DFT results

Task: estimate the LC-ωPBE-D3(BJ)/SMD//B3LYP-D4 result for the aqueous cleavage of the Ti-N bond of Ti(OOH)(OH)2-NHTi(OH)3 (a cluster model of titanium nitride in peroxide) by HO2⁻ (keeping its O-O bond) (3 further explicit waters, etchant at 1 mol/L, a path on which the metal first binds the new group) (remark: this method missed its lab check; the metal has fewer neighbors than in many solids, so may react far more easily than its film; the metal may hold too few waters; ωB97M-V's barriers on metals are below measured ones; forms with a further bridge, which can be much lower, were left out).
Answer: largest free energy barrier at 25 °C measured from the reactants or any preceding minimum 31.3 kJ mol⁻¹ and log10 of the Eyring rate constant per bond (s⁻¹) at 25 °C and 1 M etchant 7.3

Task: estimate the HSE06-D3//r2SCAN+rVV10 result for IF5 adsorbed on α-cristobalite SiO2(101) with 4.9 single silanols per nm² (coverage 0.61 per nm², intact) (remark: the same calculation in r2SCAN+rVV10 missed its lab check).
Answer: electronic adsorption energy ΔE_ads, exothermic negative -0.70 eV

Task: estimate the harmonic transition-state theory on r2SCAN+rVV10//rev-vdW-DF2 result for CH3C(O)NCH2* + O* -> CH3C(O)NCH* + OH* on Ni (111) (remark: the same calculation in rev-vdW-DF2 missed its lab check on barriers).
Answer: log₁₀(k1/s⁻¹), forward step, per site with θ = 1 for each adsorbed reactant, T = 200 °C 0.6, log₁₀(k1/s⁻¹), forward step, per site with θ = 1 for each adsorbed reactant, T = 300 °C 2.8, log₁₀(k1/s⁻¹), forward step, per site with θ = 1 for each adsorbed reactant, T = 400 °C 4.4 and base-10 logarithm of the per-site reverse rate constant in s⁻¹ at 300 °C and unit coverages 3.2

Q: What does TASK on r2SCAN geometries give for carbon-doped SiGe (F-43m) with a dopant concentration of 3.7×10²⁰ atoms/cm³ (1.56% of the silicon replaced) (ordered alloy, periodic array of neutral dopants, at the undoped r2SCAN lattice, no spin-orbit coupling) (remark: not checked against measurements)?
A: The conduction electron group velocity as a fraction of the undoped band's at the filling level for one electron per dopant atom, corrected for folding by the dopant superlattice is 0.94, the spectral weight of the unfolded conduction band at the level corresponding to one electron per dopant is 63 %, the site-projected CB weight on C (at the filling level for 1 electron/dopant) is 7.0 % and the replaced-atom character of the undoped conduction band at the energy corresponding to a filling of one electron per dopant is 0.7 %.

Task: estimate the ωB97X-D3(BJ) result for gaseous C6H5Br (name: bromobenzene).
Answer: Hirshfeld charge of the bromine atom 0.00 e, Hirshfeld charge on the C atom not bonded to H -0.04 e and Hirshfeld partial charge of each CH moiety 0.00 e

Task: estimate the r2SCAN + dilute-defect thermodynamics with r2SCAN vibrations result for the point defect Al_i in trigonal Cu2Al3 in P-3m1, trigonal (in an open site, not as a dumbbell, lowest such form found) (remark: not checked against measurements).
Answer: log10 of the equilibrium defect site fraction (per lattice site) at 400 °C, on-stoichiometry -8.9, log10 ceq (per lattice site) at 400 °C, Al-rich by 0.2 at.% -8.8 and log10 ceq (per lattice site) at 400 °C, Cu-rich by 0.2 at.% -8.9

Q: What does RPBE on rescaled rev-vdW-DF2 geometries give for P in place of one Ir atom 0.7 Å below the stepped Ir(211) surface (remark: the same calculation in rev-vdW-DF2 missed its lab check on pure metals)?
A: The E_form(P_Ir) with respect to PH3(g) − 3/2 H2(g) and solid Ir is -0.34 eV and the energy of segregation from the corresponding site 4.6 Å deep to this site (negative if favorable) is -1.85 eV.

Q: What does r2SCAN+rVV10 give for the reaction Si-O + HCl → Si-Cl + H-O of one molecule with one Si-O bond in carbon-doped oxide (SiCOH) with two CH3 for every three Si (amorphous Si27C18O45H54 model) (at one 1.64 Å bond picked for a low product, with the attacked Si bonded to 3 O and 1 C, and the leaving O to 2 Si at an angle of 140° to the bond) (remark: this method missed its lab check on reaction energies; the glass is a bond-switching model)?
A: The reaction free energy ΔG (T = 25 °C, p = 1 bar for each gas) is 0.31 eV, the reaction free energy ΔG (T = 400 °C, p = 1 bar for each gas) is 0.85 eV and the reaction free energy ΔG (T = 900 °C, p = 1 bar for each gas) is 1.55 eV.

Task: estimate the ωB97M-V//r2SCAN+rVV10 result for the reaction aniline → NHPh* + H* (by N-H scission) on amorphous Al2O3 with 7.2 F per nm² (1.11 nm² cell) (remark: r2SCAN+rVV10 missed its lab check on barriers; includes a rearrangement of the surface; one patch of a glass that a learned potential made; the slab has a lower form).
Answer: Ea from the adsorbed state 1.92 eV

Q: What does ωB97M-V//ωB97X-D3(BJ) give for the product complex of the gas-phase reaction HfCpCl3 + Si(OCH3)(OSiH3)3 → Hf(OSi(OSiH3)3)Cl3 + cyclo[CH(CH3)CHCHCHCH] (singlet; second reactant: a molecular model of a methoxy group; surface modeled: silica) (remark: not checked against measurements)?
A: The H − H(separated reactants) at 298 K is -86.9 kJ mol⁻¹.

Q: What does RPBE//rev-vdW-DF2 give for Cu(acac)2 adsorbed on Al-terminated θ-CuAl2(001) precovered with 1.6 acac per nm² (1.83 nm² cell, acac: acetylacetonate) (remark: the same calculation in rev-vdW-DF2 missed its lab check on clean surfaces; the surface itself rearranges; the layer rearranges into a higher form than its reference, and a lower one may exist; it may split as it lands; a bond is so stretched that an adsorbate may be little more than its pieces)?
A: The change in adsorption energy relative to the clean surface (positive = weaker binding) is 1.36 eV.

Q: What does PBEsol give for wz-Al0.83Sc0.17N containing compensating V_cation (2.08% of cation sites) and V_N (2.08% of N sites) (stress-free, one quasi-random Al39Sc8N47 cell, single domain)?
A: The piezoelectric strain constant d33 is 14.9 pm/V, the piezoelectric strain constant d31 is -5.2 pm/V, the piezoelectric strain constant d15 is -3.1 pm/V and the film piezoelectric modulus d33,f under substrate clamping, along c is 9.72 pm/V.

Task: estimate the HSE06 result for interstitial H near the a-Al2O3/a-SiO2 interface (1.5 Å into the amorphous SiO2 from interface 2, bonded to 1 O at charge +1, bonded to 1 Al at charge -1) (remark: one site in one model).
Answer: total spin magnetic moment (q = +1) 0.00 Bohr magnetons, shortest interatomic distance from the H atom to a bonded neighbour, O, charge state +1 0.977 Å and intrinsic atomic orbital (IAO) partial charge of H in charge state +1 0.42 e

Task: estimate the r2SCAN+rVV10 result for the reaction Si-O + H2O → Si-OH + H-O of one molecule with one Si-O bond in Si2N2O in non-crystalline form (at one 1.63 Å bond picked for a low transition state, with the attacked Si bonded to 3 O and 1 N, and the leaving O to 2 Si at an angle of 120° to the bond) (remark: barely checked against measurements; a learned potential made the glass; probably about 0.2 eV too low, to judge by coupled cluster on molecules; the attacked bond doesn't fully break).
Answer: transition state energy ETS (referenced to the free gas and pristine glass) -0.14 eV and activation energy relative to the molecule's lowest-energy state next to the bond 0.55 eV

Task: estimate the ωB97M-V//ωB97X-D3(BJ) result for the gas-phase dissociative electron attachment e⁻ + BMeEt → BEt + CH3⁻ (remark: not checked against measurements).
Answer: thermodynamic threshold energy at 0 K 3.13 eV

Q: What does PBEsol ΔSCF on r2SCAN geometries give for a H_i-Ga_Si pair in elemental silicon-I (charge 0, atom: Si with 3 Si at 2.34 to 2.35 Å and 1 Ga at 2.35 Å, 2.4 Å from the defect) (remark: such values missed their lab check; one k-point can split like atoms by about 0.3 eV; the frozen core may make Si's shifts 10 to 20% too large)?
A: The Si 2p XPS chemical shift relative to the defect-free host is -0.29 eV.